Calculated properties

compound	symmetry	case	method	remark	result
Ru on an interfacial Si site (coherent interface, C54 TiSi2(001) / O-terminated α-quartz SiO2(0001))	-	Si-site substitution at 1.3 Å from the interface plane, 0.59 nm² of interface per solute atom, supercell of 1:1 surface unit cells, rotated 0.1°, strain on SiO2 -2.9% and -3.4%, cell setting with a shortest and c longest	r2SCAN	not checked against measurements; an idealized interface, with no sites tried inside the SiO2	E_seg vs. substitutional solute in bulk TiSi2 (E_seg < 0: segregation favored) -1.78 eV
amorphous InGaZnO4	-	O atom (neighbours Zn at 1.98 Å (which has 5 O), Zn at 1.99 Å (5 O), In at 2.09 Å (6 O), In at 2.40 Å (5 O); 2.6 Å from the defect) at an O vacancy holding one H (charge -1; as H on metal; the missing O was bonded to 1 In and 2 Ga; nearest metals Ga at 1.7 Å, Ga at 1.8 Å, In at 2.4 Å, Zn at 2.8 Å and Zn at 3.2 Å)	HSE06 on r2SCAN geometries	such values missed their lab check; a learned potential made the glass; metals trap two of the electrons, and in HSE06 such forms are almost never as stable as charge +1	nuclear quadrupole coupling constant C_Q of ¹⁷O 2.36 MHz; EFG asymmetry parameter η 0.86
a-InGaZnO (In:Ga:Zn = 1:3:6)	-	O atom (bonded to 5 Zn; 2.78 Å from the defect) at an O vacancy holding one H (charge -1; as H on metal; the missing O was bonded to 1 Ga and 3 Zn; nearest metals Zn at 1.5 Å, Ga at 1.7 Å, Zn at 2.0 Å, Zn at 2.3 Å and Ga at 3.5 Å)	r2SCAN	such values missed their lab check; a learned potential made the glass; metals trap two of the electrons, and in HSE06 such forms are almost never as stable as charge +1	nuclear quadrupole coupling constant C_Q of ¹⁷O 3.58 MHz; EFG asymmetry parameter η 0.48
amorphous In-Zn oxide (In:Zn = 1:2)	-	O atom (bonded to 2 In and 2 Zn; 3.58 Å from the defect) at an O vacancy holding one H (charge +1; as H on metal; the missing O was bonded to 1 In and 3 Zn; nearest metals Zn at 1.9 Å, Zn at 2.0 Å, In at 2.3 Å, Zn at 2.6 Å and Zn at 3.4 Å)	HSE06 on r2SCAN geometries	such values missed their lab check; a learned potential made the glass	nuclear quadrupole coupling constant C_Q of ¹⁷O -3.99 MHz
solid Fe(C5H7O3)3 (C5H7O3 has SMILES COC(=O)C=C(C)[O-])	-	molecular crystal, space group P-1, 2 formula units per primitive cell, hypothetical packing copied from the Al analogue	rev-vdW-DF2	-	average Fe–O bond length 2.019 angstrom; shortest intermolecular O···H distance 2.42 angstrom; shortest intermolecular C···H distance 2.86 angstrom; minimum intermolecular C–C distance 3.43 angstrom; shortest intermolecular Fe···C distance 4.26 angstrom
fluorinated m-HfO2(-111) at a coverage of 18.3 F atoms nm⁻²	-	Cl atom (bonded to Ta, and to Hf of the surface) of intact adsorbed TaCl5, θ = 0.76 nm⁻²	HSE06 ΔSCF on r2SCAN+rVV10 geometries	its lab check passed, but had no case like this; the surface is metastable, as it has a lower form; partly dissociated, with a bond stretched by over 18%; a bond of the surface opens	Cl 2p3/2 core-level binding energy (CLBE, from the surface's pre-adsorption vacuum level, aligned to one measured peak) 206.26 eV
tetragonal IrO2 (iridium(IV) oxide)	P42/mnm	B_i diffusion	r2SCAN	not checked against measurements	diffusion barrier along [001] without ZPE correction 1.55 eV; migration energy Em along [001] including zero-point energy 1.52 eV
bare bixbyite In2O3(111)	-	etch step *OH + *OH → *O + H2O(g) (H2O forming from OH and a neighbouring OH; once the site has reacted with 2 HF), 1.78 nm² cell	RPBE//r2SCAN+rVV10	not checked against measurements; other bonds change too; the initial surface may have a lower form	reaction energy (to the separated products, at the best site found) 1.19 eV
interstitial carbon close to the interface of SiO2 with the (11-20) face of 4H-SiC	-	interface 2, 0.7 Å into a-SiO2, charge +2: bonded to 1 C + 1 O, charge -2: bonded to 1 O + 2 Si	r2SCAN	one site in one model; one charge is only metastable; includes a wider rearrangement of the stack; the same calculation in HSE06 missed its lab check	ε(0/-1) − E_VBM, 4H-SiC 2.62 eV
θ-Al2O3	C2/m	Mg on Al's site next to Si on Al's site, charge +1, spin 1/2, on the Al site with 4 O at a mean 1.77 Å and the Al site with 6 O at a mean 1.93 Å, about C1 symmetry, nucleus: Mg with 6 O at 1.98 to 2.12 Å, part of the defect, 2.12 Å from the atom with the most spin	PBEsol on HSE06 geometries	HSE06, which gave the structure, may spread the hole too far	²⁵Mg quadrupolar coupling constant CQ 3.83 MHz; atomic spin population (Voronoi partitioning) -0.002 electrons
cubic HfN (hafnium(III) nitride)	Fm-3m	random distribution of Ru on the Hf sublattice, c = 12.0/100 per lattice site, or 24% relative to Hf sites only	PBEsol	not fully relaxed	typical nearest-neighbor distance d(Ru–Ru) 3.25 angstrom; typical nearest-neighbor distance from Ru to Hf 2.85 angstrom; typical nearest-neighbor distance from Ru to N 2.07 angstrom; typical nearest-neighbor distance d(Hf–Hf) 3.07 angstrom; typical nearest-neighbor distance from Hf to N 2.16 angstrom; typical nearest-neighbor distance d(N–N) 2.97 angstrom
cubic NbC (columbium carbide)	Fm-3m	Cl bound to the C vacancy	r2SCAN+rVV10 on rescaled r2SCAN geometries	not checked against measurements; the small cell strains the interstitial, raising its energy	log₁₀ cv for 50% Cl trapping at 100 °C (cv in vacancies per host atom) -67.0; log₁₀ cv for 50% Cl trapping at 400 °C (cv in vacancies per host atom) -36.5; log₁₀ cv for 50% Cl trapping at 800 °C (cv in vacancies per host atom) -22.3
(001)-oriented monoclinic HfO2 on amorphous SiO2	-	O vacancy (charge 0; 5.9 Å into the monoclinic HfO2 from the interface; nearest its centre are Hf at 2.0 Å, Hf at 2.0 Å and Hf at 2.1 Å) in a stack	PBEsol on HSE06 geometries	atoms' shifts narrowly missed their lab check; one small model of the interface	initial-state contribution to the defect-induced Hf 4f binding-energy shift ΔEB, averaged over 2 atoms at a distance of 2.0 Å from the defect center -0.01 eV; initial-state contribution to the defect-induced Hf 4f binding-energy shift of an atom 2.1 Å from the defect's center -0.29 eV; initial-state contribution to the defect-induced O 1s binding-energy shift ΔEB, averaged over 2 atoms at a distance of 2.5 Å from the defect center 0.17 eV; initial-state contribution to the defect-induced O 1s binding-energy shift of an atom 2.6 Å from the defect's center 0.18 eV; initial-state contribution to the defect-induced O 1s binding-energy shift of an atom 2.7 Å from the defect's center 0.09 eV; initial-state contribution to the defect-induced O 1s binding-energy shift of an atom 2.8 Å from the defect's center 0.09 eV
low quartz (silicon(IV) oxide)	-	Cd replacing Si, charge +1, spin 3/2, about C1 symmetry, nucleus: O with 1 Si at 1.59 Å and 1 Cd at 2.02 Å, 2.58 Å from the atom with the most spin	r2SCAN on HSE06 geometries	a lower, rearranged state exists	e²qQ/h for ¹⁷O 3.12 MHz; atomic spin population (Voronoi partitioning) 0.125 electrons
hexagonal SiC (carborundum)	P63mc	fluorine on the carbon sublattice at a threading edge dislocation with b = 1/3⟨11-20⟩, polytype 4H, 1/3⟨11-20⟩(1-100) slip system, ξ = [0001], minimum-energy core among those found, linear defect density of 1 per 10.1 Å	r2SCAN	not checked against measurements	(+1/0) transition level above the bulk valence band maximum for the defect at the dislocation core 0.88 eV; ε(+3/+1) − E_VBM in the bulk 0.73 eV; ε(+1/0) − E_VBM in the bulk 2.44 eV; ε(0/-1) − E_VBM in the bulk 2.54 eV
a regular Si-Si bond with added H and OH near the interface of SiO2 on Si(001)	-	0.2 Å into the amorphous SiO2 from interface 2	r2SCAN	one site in one model; a lower structure may be missing; its depth differs with its charge; not checked against measurements	binding energy (positive if bound) relative to a free H atom and a free OH radical (charge 0 before and after) 5.68 eV; binding energy (positive if bound) relative to a free H atom and a free OH radical (Fermi level at the VBM of Si) 5.68 eV; binding energy (positive if bound) relative to a free H atom and a free OH radical (Fermi level at mid-gap of Si) 5.68 eV; binding energy (positive if bound) relative to a free H atom and a free OH radical (Fermi level at the CBM of Si) 5.68 eV
reaction SiH3N(CH3)2* → N(CH3)2* + SiH3* on Ru/Si-terminated CsCl-type RuSi(110) precovered with 3.1 PF3 per nm²	-	periodic surface cell of 0.97 square nanometres	optB88-vdW//rev-vdW-DF2	the same calculation in rev-vdW-DF2 missed its lab check on clean surfaces' barriers; the surface itself rearranges; no saddle was found on the path	barrier along the proposed path, relative to the adsorbed reactant 0.86 eV; energy of the highest point on the proposed path relative to the gas-phase reactant -0.62 eV; highest energy along the proposed pathway minus the clean-surface value, both relative to the gas phase 0.30 eV
free-standing (10-11) La2O3 slab (hexagonal, P-3m1) comprising 6 cation layers	-	3.9 × 3.9 × 6.1 Å cell setting, 2×1 lateral supercell, uptake of 5 H2O per 55 Å² of each surface	r2SCAN+rVV10	not checked against measurements; sensitive to the arrangement of H; the k-mesh can miss a band edge	ionization energy averaged over both surfaces 5.72 eV; electron affinity E_vac − EC (avg. of both sides) 1.44 eV; calculated band gap Eg (counting any surface states) 4.29 eV
cubic CoAl (cobalt monoaluminide)	Pm-3m	freestanding [100]-oriented nanowire, 2.11 nm in diameter,, 88 atoms per unit cell, composition Al44Co44, T = 300 K, transport along the wire axis, projected onto atomic spheres	PBEsol	another spin state competes	fraction of the ballistic conductance carried by undercoordinated atoms 60.0 %
HCHO(ads) on CH2CHCH2-precovered Ir(111) with a CH2CHCH2 areal density of 2.9 × 10^14 cm⁻²	-	periodic surface cell of 1.03 square nanometres	rev-vdW-DF2	this method missed its lab check on clean surfaces	E_ads (negative if bound) -1.05 eV
Ga2O3 with an amorphous structure	-	Ga atom (bonded to 5 O at 1.89 to 2.02 Å) (the higher in coupling of 2 such), pristine, quenched model 5	HSE06 on r2SCAN geometries	such values missed their lab check; a learned potential made the glass	⁷¹Ga quadrupole coupling C_Q (eQV_zz/h) 16.5 MHz
first transition state in the aqueous oxidation of the Si-Si bond of SiF3-Si(SiH3)(GeH3)2 (a cluster model of SiGe) by peracetic acid	-	3 further explicit waters, etchant at 1 mol/L, multistep oxidation; at this point: Si-O forms and H transfer	B3LYP-D4/C-PCM	-	silicon–silicon separation along the bond to the leaving group 2.331 angstrom; imag. freq. (abs. value) 255 cm-1; interatomic distance r(Si-O) for the developing bond 2.104 angstrom; angle between the forming bond and the leaving-group bond 90 °
diamond cubic Si	Fd-3m	As on Si's site next to Zn on Si's site, net spin 1 μB at charge 0 and 0 μB at charge -1	DD-r2SCAN	such values missed their lab check	Franck–Condon relaxation energy in charge state 0 after a vertical transition from charge state -1 0.08 eV; Huang-Rhys parameter for charge state 0, from the relaxed geometry of charge state -1 3.6; energy of the effective phonon mode at charge 0, 1D configuration coordinate for the 0/-1 transition 23 meV; Franck–Condon relaxation energy in charge state -1 after a vertical transition from charge state 0 0.13 eV; Huang-Rhys parameter for charge state -1, from the relaxed geometry of charge state 0 4.8; energy of the effective phonon mode at charge -1, 1D configuration coordinate for the 0/-1 transition 27 meV
AlN (aluminium nitride)	-	Ti replacing Al complexed with Y replacing Al, charge 0, spin 1/2, about Cs symmetry, nucleus: Al with 4 N at 1.87 to 1.90 Å, 3.17 Å from the atom with the most spin, mean of 2 alike	PBEsol on HSE06 geometries	-	²⁷Al CQ 1.79 MHz; atomic spin population (Voronoi partitioning) 0.006 electrons